{"formula": "Mg₃VRh₄ intermetallic", "sg": "R-3m", "case": "Cu replacing Rh (next to 7 Mg, 6 Rh and 1 V), 1 out of 16", "xc": "SevenNet-l3i5 (machine-learned potential)", "substitution energy [eV]": 0.82}
{"formula": "ordered ZnS₀.₄Se₀.₆", "sg": "Cm", "case": "As replacing Se (site 2 of 3), 1 out of 9", "xc": "DFT (r2SCAN)", "substitution energy [eV]": 2.16}
{"formula": "ScGa2Al3N6", "sg": "P3m1", "case": "O substituting for N (site 4 of 6), 1 in 18", "xc": "DFT-PBEsol", "substitution energy [eV]": -0.77}
{"formula": "ordered Sc₀.₈₇₅Ga₀.₁₂₅N", "sg": "C2/m", "case": "O replacing N (site 2 of 4), 1 out of 24", "xc": "DFT (LDA)", "remark": "doubtful: it includes the strain energy of another functional's geometry", "substitution energy [eV]": -3.31}
{"formula": "platinum bismuth selenide (Pt₂BiSe₃)", "sg": "R-3m", "case": "In replacing Bi, 1 out of 4", "xc": "HSE06+D3(BJ)", "substitution energy [eV]": -0.64}
{"formula": "strontium zinc arsenide (Sr₂Zn₂As₃)", "sg": "C2/m", "case": "Ag replacing Zn (site 1 of 2), 1 out of 12", "xc": "r2SCAN+D3(BJ)", "substitution energy [eV]": 0.81}
{"formula": "ordered Si₀.₅Ge₀.₃₇₅Sn₀.₁₂₅", "sg": "C2", "case": "C replacing Sn, 1 out of 6", "xc": "DFT (LDA)", "substitution energy [eV]": 0.68}
{"formula": "tantalum niobium molybdenum carbide (Ta₅Nb₂MoC₈)", "sg": "C2/m", "case": "W replacing Nb, 1 out of 4", "xc": "hybrid DFT (HSE06)", "remark": "doubtful: it includes the strain energy of another functional's geometry", "substitution energy [eV]": 1.92}
{"formula": "Y3Zn2Ga4", "sg": "C2/m", "case": "Hf substituting for Y (site 2 of 2), 1 in 9", "xc": "DFT (r2SCAN)", "substitution energy [eV]": 0.95}
{"formula": "TaV₂Ga intermetallic", "sg": "P4/mmm", "case": "Pb replacing Ga, 1 out of 8", "xc": "r2SCAN+rVV10", "substitution energy [eV]": 1.72}
{"formula": "ordered Hf₀.₆Ti₀.₄Se₁.₆Te₀.₄", "case": "Sb replacing Se (site 1 of 8) in a sheet, 1 out of 16", "xc": "SevenNet-0 (machine-learned potential)", "substitution energy [eV]": 1.32}
{"formula": "filled skutterudite Fe₄CaSb₁₂", "case": "Si replacing Sb, 1 out of 24", "xc": "DFT (r2SCAN)", "remark": "doubtful: the cells may be in different spin or electronic states, so their differences needn't come from the stated change", "substitution energy [eV]": 0.67}
{"formula": "β-indium(II) selenide", "case": "Ir replacing Se, 1 out of 16", "xc": "DFT (LDA)", "remark": "doubtful: it includes the strain energy of another functional's geometry", "substitution energy [eV]": 3.80}
{"formula": "Hg₆SSe₅", "sg": "P1", "case": "I replacing Se (site 5 of 5), 1 out of 10", "xc": "r2SCAN+SOC", "remark": "doubtful: it includes the strain energy of another functional's geometry", "substitution energy [eV]": 0.18}
{"formula": "Na3GaF6", "sg": "R-3", "case": "Pb substituting for Ga, 1 in 4", "xc": "BEEF-vdW", "remark": "doubtful: it includes the strain energy of another functional's geometry", "substitution energy [eV]": 3.26}
{"formula": "Y₄Ag₃Zn intermetallic", "sg": "P4/mmm", "case": "Ga replacing Zn, 1 out of 4", "xc": "DFT-PBEsol", "substitution energy [eV]": -0.60}
{"formula": "KTaO3", "sg": "C2/m", "case": "Zr substituting for Ta, 1 in 6", "xc": "PET-OMat-S (machine-learned potential)", "substitution energy [eV]": 0.58}
{"formula": "rhombohedral double perovskite TaBiBa₂O₆", "case": "Na replacing Ta, 1 out of 4", "xc": "MACE-MPA-0 (machine-learned potential)", "substitution energy [eV]": 8.13}
{"formula": "KNa2Cu3P2", "sg": "R-3m", "case": "Pd substituting for Cu, 1 in 12", "xc": "DFT (LDA)", "remark": "doubtful: it includes the strain energy of another functional's geometry", "substitution energy [eV]": -0.16}
{"formula": "LaGaSbBi", "sg": "P2₁", "case": "Sn replacing Bi, 1 out of 8", "xc": "BEEF-vdW", "remark": "doubtful: it includes the strain energy of another functional's geometry", "substitution energy [eV]": 0.19}
{"formula": "ordered In₀.₂₅Ga₀.₇₅P₀.₂₅As₀.₇₅", "sg": "P3m1", "case": "S replacing P, 1 out of 4", "xc": "hybrid DFT (HSE06)", "substitution energy [eV]": 0.51}
{"formula": "Y₄CNSe₂", "sg": "P2/m", "case": "S replacing N, 1 out of 4", "xc": "r2SCAN+SOC", "remark": "doubtful: it includes the strain energy of another functional's geometry", "substitution energy [eV]": -0.83}
{"formula": "Ca2SnO4", "sg": "Pbam", "case": "Sr substituting for Ca, 1 in 8", "xc": "PET-OMat-S (machine-learned potential)", "substitution energy [eV]": 0.55}
{"formula": "HgKC₂N₂I", "sg": "Cmcm", "case": "Rb replacing K, 1 out of 6", "xc": "r2SCAN+rVV10", "substitution energy [eV]": -0.11}